HSE run on monoclinic hafnium dioxide, N-N pair (NO–NO), charge +3, spin 1/2, on the O site with 3 Hf at a mean 2.08 Å and the O site with 3 Hf at a mean 2.08 Å, about C1 symmetry, nucleus: O with 4 Hf at 2.11 to 2.29 Å, 2.81 Å from the atom with the most spin finished: ¹⁷O A_iso = -3.39 MHz, electron–nuclear dipolar coupling constant T for ¹⁷O (A∥ = A_iso + 2T) = -2.46 MHz, oxygen-17 quadrupole coupling constant (QCC) = 0.95 MHz, quadrupolar asymmetry parameter η_Q = 0.08, Voronoi spin population of the atom = 0.016 electrons, p-projected spin magnetization within the atom's PAW sphere = 0.010 electrons
rev-vdW-DF2//r²SCAN+rVV10 run on OH-terminated α-quartz SiO2(0001) (geminal silanols, 9.7 OH/nm²), etch step (*O)SiF3 + HBr(g) → *OH + SiBrF3(g) (HBr breaking the last Si-O back bond; once the site has reacted with 1 HF), periodic slab with a lateral area of 1.44 nm² (remark: r2SCAN+rVV10 missed its lab check on barriers) finished: activation energy from the adsorbed state = 1.50 eV, transition-state energy minus the sum of the isolated reactant energies = 1.27 eV, reverse barrier from the adsorbed products = 1.42 eV, overall energy barrier (largest increase from any state to a subsequent one, including desorption) = 1.50 eV
r²SCAN-D4//PBE0-D3(BJ) run on gas-phase reaction TaBr5 + H2S → TaBr4(SH) + HBr (remark: not checked against measurements) finished: ΔH_rxn at 298 K = 23.1 kJ mol⁻¹
rev-vdW-DF2//r²SCAN+rVV10 run on clean β-Ga2O3(010) surface, reaction Ga(acnac)3* + 3 H* (on O) → Ga vacancy holding 3 H + Ga(acnac)3(g) (acnac = 4-iminopent-2-en-2-olate) at a top Ga atom (originally bonded to 3 O), lateral cell area of 1.37 nm² (remark: not checked against measurements; a state may be metastable; crowded by its periodic images; the surface is metastable, as it has a lower form) finished: energy cost of releasing the etch product from the surface into the gas phase = 2.95 eV
harmonic transition-state theory on r²SCAN+rVV10//rev-vdW-DF2 run on Nb(CH3O)3* → Nb(CH3O)2* + CH3O* on Si-terminated NbSi2(10-12) (remark: the same calculation in rev-vdW-DF2 missed its lab check on barriers; the surface itself rearranges) finished: base-10 logarithm of the forward reaction rate constant in s⁻¹ at 200 °C = 12.9, base-10 logarithm of the forward reaction rate constant in s⁻¹ at 300 °C = 12.9, base-10 logarithm of the forward reaction rate constant in s⁻¹ at 400 °C = 13.0, log₁₀(k_−1/s⁻¹), reverse step, per site with θ = 1 for each reacting adsorbate, T = 300 °C = 7.7
HSE06 on r²SCAN geometries run on amorphous In-Ga-Zn oxide (In:Ga:Zn = 1:1:4), O atom (bonded to 2 In and 2 Zn; 3.17 Å from the defect) at an O vacancy holding one H (charge +1; as H on metal; the missing O was bonded to 1 In and 2 Zn; nearest metals Zn at 1.8 Å, In at 2.0 Å, Zn at 3.0 Å, Zn at 3.1 Å and Ga at 3.1 Å) (remark: such values missed their lab check; a learned potential made the glass) finished: C_Q(¹⁷O) = 2.51 MHz
LDA on r²SCAN+rVV10 geometries run on B replacing Ga at the 180° (10-10) DW in wurtzite-phase GaN, inversion domain boundary of zigzag IDB* type, charge state 0, wall area per defect 99 Å² (remark: not checked against measurements) finished: binding energy between defect and domain wall, E_b > 0 for attraction = 0.178 eV, energy difference between the two domains (absolute value) = 0.000 eV
r²SCAN run on tungsten carbide (P-6m2, No. 187), freestanding NW (wire axis ∥ [0001], D = 0.87 nm), 16 atoms per unit cell, composition W8C8, T = 300 K, transport along the wire axis, projected onto atomic spheres (remark: magnetic here, unlike the bulk, perhaps spuriously) finished: fraction of the ballistic conductance carried by undercoordinated atoms = 77.0 %
LAK on r²SCAN geometries run on amorphous In-Ga-Zn oxide (In:Ga:Zn = 5:1:6), Ga atom (neighbours O at 1.81, 1.83 and 1.87 Å; nearest metal In at 3.02 Å; 1.81 Å from the defect) with the most spin in its sphere at an O vacancy (charge +1; the missing O was bonded to 2 In, 1 Ga and 1 Zn; nearest metals Ga at 1.8 Å, In at 2.0 Å, Zn at 2.4 Å, In at 2.7 Å and In at 3.6 Å) (remark: a learned potential made the glass; this form is never the stable one in HSE06) finished: s-projected atomic spin population (PAW sphere) = 0.063 electrons, p-projected spin density integrated over the atomic PAW sphere = 0.096 electrons, atomic d spin population ρ_d within the PAW radius = 0.011 electrons
r²SCAN+rVV10 run on W(NtBu)2(NMe2)2 adsorbed on bare α-Al2O3(0001), coverage 0.73 per nm², intact finished: q_ads (Bader, net) = -0.14 e, shift in the local vacuum level above the surface upon adsorption = -1.36 eV
HSE run on ordered In0.75Al0.25As (P-43m, No. 215), Ti replacing Al (TiAl), ordered phase of the alloy (remark: spin-orbit coupling matters here, and is left out; less sure for a partly filled d or f shell; this method missed its lab check) finished: ε(0/+) − E_v = 0.48 eV, E_c − ε(0/+) = 0.56 eV
HISS run on oxygen vacancy with added hydrogen and fluorine near the interface between amorphous SiO2 and amorphous InGaZnO4 (model 2), d_int = 0.4 Å (in a-SiO2, from interface #1) (remark: one site in one model; includes a wider rearrangement of the stack; its depth differs with its charge; not checked against measurements) finished: binding energy (positive if bound) relative to a free H atom and a free F atom (charge +2 before and after) = 10.22 eV, binding energy (positive if bound) relative to a free H atom and a free F atom (Fermi level at the VBM of amorphous InGaZnO4) = 10.22 eV, binding energy (positive if bound) relative to a free H atom and a free F atom (Fermi level at mid-gap of amorphous InGaZnO4) = 10.22 eV, binding energy (positive if bound) relative to a free H atom and a free F atom (Fermi level at the CBM of amorphous InGaZnO4) = 7.33 eV
harmonic transition-state theory on rev-vdW-DF2 run on N2H4* dissociation into NH2NH* + H* on the Rh(111) surface at an acac coverage of 1.9 nm⁻², 1.57 nm² cell, acac: acetylacetonate (remark: this method missed its lab check on clean surfaces' barriers; the barrier may be too high, as the path starts above the reactants' lowest state) finished: base-10 logarithm of the forward reaction rate constant in s⁻¹ at 200 °C = 2.4, base-10 logarithm of the forward reaction rate constant in s⁻¹ at 300 °C = 4.4, base-10 logarithm of the forward reaction rate constant in s⁻¹ at 400 °C = 5.8, log₁₀(k_−1/s⁻¹), reverse step, per site with θ = 1 for each reacting adsorbate, T = 300 °C = 4.1
ωB97M(2)//PBE0-D3(BJ) run on gas-phase reaction ZnH(NEtMe) → ZnH2 + MeN=CHMe (remark: not checked against measurements) finished: enthalpy of activation at 298 K (one step) = 166.5 kJ mol⁻¹
TASK run on amorphous HfO2 on amorphous In2O3, interface no. 1 (remark: one small model of the interface; the same calculation in HSE06 missed its lab check) finished: valence band offset, E_V(a-In2O3) − E_V(a-HfO2) = 0.30 eV, ΔE_C = E_C(a-HfO2) − E_C(a-In2O3) = 3.00 eV
r²SCAN run on tetragonal barium titanium oxide, Na at an interstitial site (Na_i) (remark: the perfect host is probably unstable at 0 K) finished: Bader charge on Na for defect charge state q = +1 = 0.81 e
HSE run on polar orthorhombic (Pca21) HfO2 with La on 6.25% of the cation sites and F on 3.12% of the anion sites, stress-free, one quasi-random Hf30La2O62F2 cell, single domain, axis 1 the long one and 3 along the polarization as counted from fluorite (remark: not checked against measurements) finished: elastic stiffness coefficient c44 (Voigt notation) = 91 GPa, elastic stiffness coefficient c55 (Voigt notation) = 76 GPa, elastic stiffness coefficient c66 (Voigt notation) = 118 GPa
harmonic transition-state theory on rev-vdW-DF2 run on the reaction MoO2(NH2)Cl* → MoO2(HCl)(NH)* on Mo/N-terminated β-Mo2N(001) (remark: this method missed its lab check on barriers; the program warned about an electronic state; probably too high; no saddle, and the path may rise further) finished: base-10 logarithm of the forward reaction rate constant in s⁻¹ at 200 °C = -12.5, base-10 logarithm of the forward reaction rate constant in s⁻¹ at 300 °C = -7.7, base-10 logarithm of the forward reaction rate constant in s⁻¹ at 400 °C = -4.3, log10 of the reverse rate coefficient in s⁻¹ at 300 °C = 13.0
scalar-relativistic CCSD(T) run on isolated neutral Ne–Sn atom pair, energies in the center-of-mass system, collision at zero impact parameter, lowest state found (remark: not checked against measurements) finished: minimum interatomic separation R_min in a collision at 1 eV = 2.066 Å, minimum interatomic separation R_min in a collision at 3 eV = 1.775 Å, minimum interatomic separation R_min in a collision at 10 eV = 1.479 Å, minimum interatomic separation R_min in a collision at 30 eV = 1.233 Å, minimum interatomic separation R_min in a collision at 100 eV = 0.975 Å, minimum interatomic separation R_min in a collision at 300 eV = 0.726 Å
B3LYP-D4/C-PCM run on TS2 of the aqueous SiF3-OSi(OH)3 + H3PO4 + H3O⁺ reaction (Si–O cleavage, cluster model of SiO2), 3 further explicit waters, etchant at 1 mol/L, its parts already together, associative path; at this point: Si-O forms finished: Si-O bond distance (bond to the leaving group) = 1.688 Å, abs(ν_imag) = 64 1/cm, bond-forming Si–O distance = 2.784 Å, forming bond–leaving group bond angle = 76 degrees
PBEsol on rescaled r²SCAN geometries run on aluminum (Fm-3m, No. 225), decohesion at a (111) layer of gallium atoms substituting for aluminum, Ga coverage 3.63 atoms nm⁻² or 1 per 4 primitive 1×1 cells, no net cell charge, cleavage through a 2.30 Å interlayer gap (remark: not checked against measurements) finished: change in work of separation per Ga solute atom vs. the undoped crystal, without surface relaxation = -0.20 eV, critical stress σ_c for rigid cleavage, estimated at the r²SCAN peak-stress opening = 11.4 GPa, peak traction change Δσ_max/σ_max,0 relative to the pure crystal (estimated at the r²SCAN peak opening) = -6.4 %
r²SCAN run on Cl_O in amorphous In-Ga-Zn-O (In:Ga:Zn = 2:1:1), O site whose first shell was Ga (1.86, 1.88 Å), Zn (2.10 Å) and In (2.14 Å), electron chemical potential at the CBM, atomic chemical potentials set by ½Cl2 and ½O2 (remark: a learned potential made the glass; not checked against measurements; one site in one model; in a larger cell the conduction band may take its electrons) finished: defect formation energy, q = -1 = 5.49 eV
HSE06 on r²SCAN geometries run on Tl interstitial in a-SiO2, mean of per-cell minimum-energy sites (remark: not checked against measurements; a learned potential made the glass) finished: ε(0/+) − E_v = 5.98 eV
r²SCAN-D4/SMD//B3LYP-D4 with 12 explicit outer waters run on ligand exchange [La(H2O)9]³⁺ + F⁻ → [LaF(H2O)8]²⁺ + H2O in water (remark: the same calculation in ωB97M-V/SMD missed its lab check; the method's mean absolute error on like measurements is 1.9 log units) finished: log10 K_assoc at T = 25 °C = 3.2